α-quartz SiO2(0001) slab at a geminal hydroxyl coverage of 9.7 OH/nm², etch step (*O)2SiF(OH) + HF(g) + NH3(g) → (*O)2SiF2 + H2O(g) + NH3(g) (HF replacing OH, with NH3 as the proton's relay), supercell cross-section 1.44 nm² / HSE06-D3(BJ)//r2SCAN+rVV10 (remark: r2SCAN+rVV10 missed its lab check on barriers; a higher saddle may lie on the way; the saddle covers only a later part of the step; the saddle may be that of another motion) / relative TS energy (separated reactants = 0): -0.57 eV